Calculated properties

gas-phase reaction GaH2(NEt2) → GaH2(NHEt) + C2H4
functional: transition-state theory on ωB97M-V
remark: not checked against measurements
log10 of the high-pressure-limit rate constant in s⁻¹ at 200 °C: -19.2
log10 of the high-pressure-limit rate constant in s⁻¹ at 300 °C: -13.4
log10 of the high-pressure-limit rate constant in s⁻¹ at 400 °C: -9.3

GaInZnO4 (space group R3m, no. 160), oxygen monovacancy (V_O), ordered cell, site: O (nearest neighbors 1 Ga, 3 Zn), charge state: +2, defect conc.: 1e20 cm^-3, carrier scattering excluded
functional: PBEsol (partly with r2SCAN force constants) + T-matrix and Boltzmann transport
remark: the same calculation in r2SCAN missed its lab check on dopants that give free carriers; the defect's scattering is probably a little low; the real, disordered material conducts heat much less well; a lower structure may have been missed; this charge state may not be the stable one
phonon thermal conductivity normal to the c-axis at room temperature: 18.7 W/(m K)
κ_L ∥ c at room temperature: 14.3 W/(m K)

amorphous Ta2O5 with 4.7 OH per nm², reaction C3H9Si* + H2 → C3H10Si + H* at a full inhibitor layer of (dimethylamino)trimethylsilane (bound by SiMe3(NMe2) + H* → SiC3H9* + C2H7N; 3.9 per nm²), 1.27 nm² cell
functional: HSE06-D3(BJ)//r2SCAN+rVV10
remark: r2SCAN+rVV10 missed its lab check on layers' densities and losses; one patch of a glass that a learned potential made; the slab has a lower form
activation barrier from the adsorbed state: 2.32 eV
transition-state level, with the zero of energy at the separated reactants: 2.25 eV
energy of the adsorbed products relative to the separated reactants: 0.85 eV
ΔE, separated reactants → separated products: 1.49 eV
ΔE, separated reactants → separated products, annealed surface: 1.31 eV
E_des of the gaseous product: 0.64 eV

the reaction MoO2Br* → MoOBr* + O* on Si-terminated tetragonal MoSi2(112)
functional: harmonic transition-state theory on r2SCAN+rVV10//rev-vdW-DF2
remark: the same calculation in rev-vdW-DF2 missed its lab check on barriers
base-10 logarithm of the per-site reverse rate constant in s⁻¹ at 300 °C and unit coverages: 2.7

pre-reactive complex for the protonolysis reaction IrCl(CO)3 + HCOOH → Ir(HCOO)(CO)3 + HCl in the gas phase, total electron spin 0
functional: PBE0-D3(BJ)//ωB97X-D3(BJ)
remark: not checked against measurements
H(298 K) − ΣH(free reactants, 298 K): -32.3 kJ mol⁻¹

clean (110) facet of W, reaction Mo(NtBu)2(NMe2)2 → Mo(NtBu)2(NMe2)* + NMe2* (Mo(NtBu)2(NMe2)2 = bis(tert-butylimido)bis(dimethylamido)molybdenum) at a full inhibitor layer of pyridine (bound by pyridine → C5H4N* + ½ H2; 4.7 per nm²), less one molecule per cell,, 1.48 nm² supercell, gas pressure 10 Pa
functional: transition-state theory on optB88-vdW//r2SCAN+rVV10
remark: not checked against measurements; from a constrained structure, not a true saddle; with estimated vibrations
log k (base 10, k in s⁻¹) for the surface reaction from the adsorbed state at 250 °C: -19.5

cleavage of the Si–C bond in SiF3-CH3, a molecular model of low-k organosilicate glass, by aqueous HF, no further explicit waters, etchant at 1 mol/L, direct path with no adduct
functional: PBE0-D3(BJ)/SMD//B3LYP-D4
remark: this method missed its lab check; the change with temperature is unreliable
decadic logarithm of the Eyring–Polanyi rate per bond in s⁻¹ at 80 °C with etchant at 1 mol dm⁻³: -12.3

amorphous In2O3, O atom (bonded to 4 In at 2.08 to 2.21 Å), sample 3, generated by quenching, no defect introduced
functional: HSE06 on r2SCAN geometries
remark: such values missed their lab check; a learned potential made the glass
¹⁷O quadrupolar coupling constant C_Q: -1.74 MHz

adsorbed SiCl4 on rutile SnO2(110) after fluorination to 4.7 terminal plus 4.7 bridging F per nm², coverage 0.78 per nm², reacted: split into SiFCl3 (with F from the surface, unbound) and Cl (on Sn), 1 Si-Cl bond opened
functional: HSE06-D3//r2SCAN+rVV10
remark: not checked against measurements; depends on the slab's thickness; other products may be lower
reactive chemisorption energy, gas-phase reference (negative = exothermic): -1.30 eV

aqueous Si-Br scission on post-halogen-etch Si (SiH(SiH3)2-Br cluster) with F⁻ as the attacking species, associative attack at 1 molar etchant, with 3 more water molecules included explicitly
functional: ωB97M-V/SMD//B3LYP-D4
remark: this method missed its lab check
electronic energy change on forming the reactant complex from the isolated reactants: -30.2 kJ mol⁻¹
ΔE_el(separated reactants → intermediate adduct): -112.7 kJ mol⁻¹
relative electronic energy of the product complex (separated reactants set to zero): -118.5 kJ mol⁻¹

anatase TiO2 with 6 Hf for Ti in 8 formula units, one quasi-random cell, stress-free, space group C2/m, the ideal anatase cell's axes a ≤ b
functional: PBEsol on r2SCAN+rVV10 geometries
remark: this method missed its lab check
electronic dielectric constant along a: 4.79
optical dielectric constant along the b axis: 4.75
ε_∞ along c: 4.51

the gas-phase dissociative ionization e⁻ + CHFClBr → CHFCl⁺ + Br + 2 e⁻
functional: CCSD(T)//ωB97X-D3(BJ)
0 K thermochemical limit for the reaction: 11.14 eV

amorphous Al2O3 with 7.2 OH per 100 Å² of surface, reaction [C5H7O2]* + Hf(NMe2)4 → NMe2* + [C5H7O2]Hf(NMe2)3* (Hf(NMe2)4 = tetrakis(dimethylamido)hafnium) at a full inhibitor layer of acetylacetone (enol) (bound by Hacac + OH* → C5H7O2* + H2O; 3.6 per nm²), less one molecule per cell,, supercell area of 1.11 nm²
functional: ωB97M-V//r2SCAN+rVV10
remark: not checked against measurements; an unconfirmed saddle; one patch of a glass that a learned potential made; the slab has a lower form
transition-state level, with the zero of energy at the separated reactants: 1.29 eV
activation barrier from the adsorbed state: 2.26 eV

In-Ga-Zn oxide (amorphous, 3:1:2 metal atomic ratio), In atom (with a share of the trapped electrons; neighbours O at 2.15, 2.21, 2.21 and 2.25 Å; nearest metal In at 3.01 Å; 1.31 Å from the defect) at an O vacancy (charge 0; the missing O was bonded to 3 In; nearest metals In at 1.3 Å, In at 1.9 Å, In at 2.6 Å, In at 3.6 Å and Zn at 3.8 Å)
functional: LAK ΔSCF on r2SCAN geometries
remark: not checked against measurements; a learned potential made the glass
ΔBE(In 3d) relative to the In mean in the defect-free film: -0.26 eV

molecular N2 at an interstitial site in a-In-Zn-O (In:Zn atomic ratio 1:3), site beside a cavity, molecular N2 when q = 0, no metal–N bond at either end, n-type limit with E_F at the CBM, vs. N2 gas
functional: HSE06
remark: a learned potential made the glass; not checked against measurements; without dispersion; one site in one model
E_f (q = 0): 1.72 eV

isolated system of one neutral sodium atom and one neutral bromine atom, lowest state found, referenced to the free atoms
functional: scalar-relativistic LDA
remark: not checked against measurements
interaction potential at an internuclear distance of 1.8 Å: -0.586 eV
interaction potential at an internuclear distance of 2 Å: -2.823 eV

In dangling bond with two P and one O back bonds near the interface between HfO2 and In-terminated InP(001), 0.9 Å into the InP from interface 2, the lower cation-terminated (001) face of InP against HfO2, total charge 0, reaction: In• + H2 → In-H + H
functional: HSE06 + transition-state theory with a kT/h prefactor
remark: one path at one site in one model; the dangling bond's spin starts on another atom; the released atom ends up bonded, not free; not checked against measurements
log10 of the ZPE-corrected forward rate constant in s⁻¹ at 125 °C: -9.0
log10 of the ZPE-corrected forward rate constant in s⁻¹ at 400 °C: 0.2
common logarithm of the zero-point-corrected back-reaction rate in s⁻¹ at 125 °C: 6.5
common logarithm of the zero-point-corrected back-reaction rate in s⁻¹ at 400 °C: 9.3

Ca-doped BaZrO3 perovskite (6 Ca replacing Ba per 8 f.u.), single quasirandom supercell, lattice fixed at its zero-stress parameters, P42mc phase, a ≤ b ≤ c in pseudocubic notation, single-domain state at 0 K
functional: PBEsol
remark: the same calculation in r2SCAN+rVV10 missed its lab check; the perovskite cell's tilts and polarity may come from its cation order; a very soft mode makes the permittivity uncertain along one axis; the cell is polar, so this may be a frozen ferroelectric's response
isotropic average of the static dielectric tensor: 71.1
ε_a(0): 38.2
total (electronic + ionic) dielectric constant along b: 87.5
total (ionic + electronic) dielectric constant in the c direction: 87.5

gaseous NiH(acac), acac: acetylacetonate
functional: ωB97M-V//ωB97X-D3(BJ)
remark: the singlet is spin-contaminated, so the true gap may be twice this
ΔE(triplet → singlet): 28.2 kJ mol⁻¹

elementary step CH4* + * → CH3* + H* on Al3Ti(110) with Al termination
functional: rev-vdW-DF2
transition-state C–H bond length for the bond being broken: 1.58 Å
magnitude of the imaginary vibrational wavenumber at the saddle point, slab kept rigid: 1294 1/cm
net Bader charge of the adsorbate at the transition state: -0.91 e
change in forward activation energy on including zero-point energy: -0.16 eV

o-HfO2 (space group Pca2_1, no. 29), interstitial arsenic (As_i)
functional: DD-RSH-CAM
remark: a lower state may be missing; this method missed its lab check
upper limit of the stable charge-state range: 5 e

rock salt Al0.67Sc0.33N with Zn on 4.17% of the cation sites and Ti on 4.17% of the cation sites, stress-free, one quasi-random Al28Sc16Ti2Zn2N48 cell
functional: LDA
remark: not checked against measurements
unit-cell dimension a: 4.193 Å

bare Rh(111), surface Rh atom (bonded to 9 Rh, and to Ga of the adsorbate; level with the adsorbate-free surface's top heavy atom; one of 2 alike) beside reacted GaMe3 (split into CH3Ga (on Rh) and 2 × CH3 (on Rh)), coverage 1.01 per nm²
functional: RPBE ΔSCF on r2SCAN+rVV10 geometries
remark: its lab check passed, but had no case like this; other products may be lower
binding energy E_b of the rhodium 3d5/2 level with respect to the Fermi energy after calibration to one experimental line: 306.79 eV
XPS chemical shift of Rh 3d5/2 from the substrate component: -0.43 eV

splitting of the silicon model compound SiH2F-SiH3 at the Si-Si bond by the HF2⁻ anion in water, associative attack at 1 molar etchant, with 3 more water molecules included explicitly
functional: DLPNO-CCSD(T)/CBS//B3LYP-D4 plus ωB97M-V/SMD solvation
remark: this method missed its lab check
largest free energy barrier at 25 °C measured from the reactants or any preceding minimum: 73.5 kJ mol⁻¹
decadic logarithm of the Eyring–Polanyi rate per bond in s⁻¹ at 25 °C with etchant at 1 mol dm⁻³: -0.1